Computed values

compound, space group, method, largest site-resolved magnetic moment [μB], magnetisation μ0M [T], energetic preference for ferromagnetism over the lowest-lying alternative ordering [meV per magnetic atom]
silver ruthenium fluoride AgRuF7, "Cm, no. 8", r²SCAN, 1.54, 0.00, -2